| Compound | Space group | Theory | Remark | Result |
|---|---|---|---|---|
| lithium nickel vanadate (LiNiVO4) | P4122, no. 91 | r2SCAN+U | - | upper limit of the electrochemical stability window vs. Li 4.00 V; cathodic limit vs. Li 2.59 V; Li capacity of the first oxidation step 148 mAh/g; Li capacity of the first reduction step 106 mAh/g |
| VP2O7 | P21, no. 4 | r2SCAN+U | the magnetic order is undecided | net magnetization 0.10 Bohr magnetons per atom |
| neodymium pyrogermanate (Nd2Ge2O7) | C2/m, no. 12 | DFT (r2SCAN) | - | formation enthalpy -2.73 eV per atom |
| CrMnCl4 | Fdd2, no. 43 | r2SCAN+U+rVV10 | - | mean atomic volume 22.1 Å3/atom |
| RuBr2Cl6 | P-1, no. 2 | r2SCAN+rVV10 | the magnetic order is undecided | site magnetic moment (max.) 1.17 μ_B; saturation magnetization 0.00 T; energy advantage of parallel spin alignment over the best alternative arrangement -1 meV per magnetic atom |
| CaCu2S2 | P-3m1 | hybrid DFT (HSE06) | - | net magnetization 0.00 Bohr magnetons per atom |
| InCa2Li | Fm-3m, no. 225 | the RPA on formation and cohesion (on PBEsol's orbitals) | - | cohesive energy E_coh from ACFDT-RPA 2.03 eV per atom |
| NaLiB2F8 | I-4, no. 82 | DFT (r2SCAN) | - | ρ 2.77 g/cm³; formation energy ΔE_cp relative to the most competing phases 51 meV atom⁻¹; cohesive energy 4.97 eV per atom |